DFT results

1. Ag2Ca2SSe4Zr in Cm, No. 8: DFT-HSE06 volume 23.6 Å³ per atom
2. Sb3Ga3P2As4 in P3m1: mTASK density of states within about 0.4 eV of the Fermi level 0.225 states/eV per atom